DFT results

| Compound | System | Method | Remark | Bader charge of Zn (ground state) [e] | Bader charge of Zn (with the core hole, counting its charge) [e] |
|---|---|---|---|---|---|
| clean a-InGaZnO4 slab | surface Zn atom (bonded to 3 O, and to O of the adsorbate; 1.6 Å below the adsorbate-free surface's top heavy atom) beside intact adsorbed acetic acid, adsorbed at a surface density of 0.86 × 10¹⁴ per cm² | r²SCAN on r²SCAN+rVV10 geometries | one small patch, and a learned potential made the glass; at best metastable, as a reacted form is lower | 1.32 | 1.92 |